gas-phase ligand exchange between WOF4 and In(CH3)3 to form WO(CH3)F3 and In(CH3)2F
functional: CCSD(T)//ωB97X-D3(BJ)
remark: not checked against measurements
ΔHr(T = 298 K): 18.0 kJ mol⁻¹

gas-phase ligand exchange between Al(CH3)2Cl and GeH4 to form AlH(CH3)Cl and GeH3CH3
functional: CCSD(T)//ωB97X-D3(BJ)
remark: not checked against measurements
ΔHr(T = 298 K): 18.0 kJ mol⁻¹

gas-phase ligand exchange between WH2Cl4 and AlH3 to form WH3Cl3 and AlH2Cl
functional: PW6B95-D3(BJ)//ωB97X-D3(BJ)
remark: not checked against measurements
ΔHr(T = 298 K): -116.5 kJ mol⁻¹

abstraction reaction Ta(CH3)3Cl2 + OH → Ta(CH2)(CH3)2Cl2 + H2O in the gas phase
functional: r2SCAN-D4//ωB97X-D3(BJ)
remark: the same calculation in ωB97M-V missed its lab check on transition metals' reaction enthalpies
ΔHr(T = 298 K): -91.1 kJ mol⁻¹

homogeneous gas-phase protolytic reaction between Sn(CH3)4 and HBr producing Sn(CH3)3Br and CH4
functional: PBE0-D3(BJ)//ωB97X-D3(BJ)
ΔHr(T = 298 K): -144.5 kJ mol⁻¹

gas-phase ligand exchange Rh(hfac)(CO)2 + Si2H6 → RhH(CO)2 + CF3C(O)CHC(CF3)OSiH2SiH3, hfac: hexafluoroacetylacetonate
functional: ωB97M-V//ωB97X-D3(BJ)
remark: not checked against measurements
ΔHr(T = 298 K): 113.6 kJ mol⁻¹
molar Gibbs energy change on reaction at 100 °C and a pressure of 1 bar: 95.2 kJ mol⁻¹
molar Gibbs energy change on reaction at 200 °C and a pressure of 1 bar: 90.5 kJ mol⁻¹
molar Gibbs energy change on reaction at 300 °C and a pressure of 1 bar: 85.7 kJ mol⁻¹
molar Gibbs energy change on reaction at 400 °C and a pressure of 1 bar: 81.0 kJ mol⁻¹

the gas-phase ligand exchange SiH2F2 + SiH4 → SiH3F + SiH3F
functional: r2SCAN-D4//ωB97X-D3(BJ)
remark: not checked against measurements
ΔHr(T = 298 K): 29.3 kJ mol⁻¹

homogeneous gas-phase protolytic reaction between WO(CH3O)F3 and CH3OH producing WO(CH3O)2F2 and HF
functional: PW6B95-D3(BJ)//ωB97X-D3(BJ)
remark: the same calculation in ωB97M-V missed its lab check on transition metals' reaction enthalpies
ΔHr(T = 298 K): 8.9 kJ mol⁻¹